Computed values

r2SCAN gives a crystalline zirconium/a-HfO2 gate stack, with 2 interfacial O atoms per nm² (remark: a learned potential made the glass; this method failed its lab check) an effective work function of 3.547 eV.
r2SCAN predicts that V on amorphous SiO2 (remark: a learned potential made the glass) has an effective work function of 3.928 eV, a work function of the parted electrode of 3.874 eV and a unrelaxed work of separation of 2.863 J/m².
r2SCAN predicts that a CoNb/a-HfO2 gate stack (remark: a learned potential made the glass; this method failed a lab check: effective work function on HfO₂) has an effective work function of 3.805 eV.
r2SCAN predicts that a largely disordered Zr3Cr/a-HfSiO4 gate stack, with 7 interfacial O atoms per nm² (remark: a learned potential made the glass; this method failed its lab check) has an effective work function of 3.982 eV.
r2SCAN predicts that a crystalline Ti3Tl/a-ZrO2 gate stack (remark: a learned potential made the glass; this method failed its lab check) has an effective work function of 3.544 eV.
r2SCAN gives a crystalline hafnium/a-Al2O3 gate stack (remark: a learned potential made the glass; this method failed its lab check) an effective work function of 3.605 eV.
r2SCAN gives a crystalline Ta3WN4/a-HfO2 gate stack, with 7 interfacial O atoms per nm² (remark: a learned potential made the glass; this method failed its lab check) an effective work function of 5.196 eV.
r2SCAN gives an Ag3Ru/a-ZrO2 gate stack (remark: a learned potential made the glass; this method failed a lab check: effective work function on HfO₂) an effective work function of 4.172 eV.
r2SCAN gives a crystalline iridium/a-ZrO2 gate stack (remark: a learned potential made the glass; this method failed its lab check) an effective work function of 5.012 eV.
r2SCAN predicts that a crystalline TaAlN2/a-ZrO2 gate stack, with 4.5 interfacial O atoms per nm² (remark: a learned potential made the glass; this method failed its lab check) has an effective work function of 3.670 eV.
r2SCAN predicts that a crystalline TiV/a-ZrO2 gate stack, with 2 interfacial O atoms per nm² (remark: a learned potential made the glass; this method failed its lab check) has an effective work function of 3.713 eV.
r2SCAN predicts that largely disordered Mg on amorphous Al2O3 with 7 O/nm² between them (remark: a learned potential made the glass; this method failed its lab check) has an effective work function of 2.992 eV.